HSE06 run on BaBi2B4O10 (P21/c), Si on B's site, site 4e at 0.22 0.58 0.33 finished: transition level above valence band (+1/-1) = 3.77 eV, transition level below conduction band (+1/-1) = 0.93 eV
r²SCAN run on Ba2Pd2Al3 (C2/m), neutral aluminum vacancy defect, site 4i at 0.16 0 0.43, Al-rich finished: formation energy = 1.7 eV
r2SCAN+U run on (1 1 0)-oriented MgFeCrO4 surface (Imma), half a plane of Mg termination above 2 O finished: outer atoms move out from slab middle (Mg) = -0.85 Å
r²SCAN run on Pd (Fm-3m), (111) surface, ending in Pd over Pd finished: moment within spheres of topmost atoms (Pd) = 0.39 μB
r2SCAN with HSE06 band edges run on trigonal potassium germanium fluoride, germanium-site aluminum (remark: further charges may be stable) finished: zero phonon line (electron capture at charge 0) = 5.10 eV, relaxation energy (electron capture at charge 0) = 2.68 eV, mean phonon energy (electron capture at charge 0) = 59 meV, lower bound on the Huang Rhys factor (electron capture at charge 0) = 45.5, classical barrier to nonradiative capture (electron capture at charge 0) = 0.54 eV, emission peak if radiative (electron capture at charge 0) = 2.42 eV
r2SCAN+rVV10 run on Ta2CSe2 (R-3m) finished: exfoliation energy = 23.2 meV/Å², exfoliation energy = 44 meV/atom, exfoliation energy from a better stacking = 25.3 meV/Å², layer states at Fermi level = 0.16 per eV per atom, layer work function = 5.05 eV
r²SCAN run on (0 0 1)-oriented NbPdSi surface (Pnma), Nb termination above Si finished: work function = 4.2 eV
r²SCAN run on (1 0 0)-oriented MgGaN surface (P4/nmm), MgGaN termination above MgGaN finished: outer atoms move out from slab middle (Mg) = -0.30 Å, outer atoms move out from slab middle (Ga) = 0.23 Å, outer atoms move out from slab middle (N) = -0.25 Å